Calculated properties

At the rev-vdW-DF2 level, SiBr₃I* on Si-terminated HfSi(210) (cell axes b < c < a) (remark: an adsorbate has partly split; a pose with a barely broken bond is lower; some starts fell apart, so it may be short-lived) shows a minimum bond length from adsorbed-species bromine to surface hafnium of 2.66 Å, a shortest adsorbate-surface Si-Si bond length of 2.82 Å, a minimum bond length from adsorbed-species iodine to surface hafnium of 2.83 Å, a maximum Br–Si bond distance in the adsorbate of 2.81 Å and a silicon–iodine bond length in the adsorbate of 3.10 Å.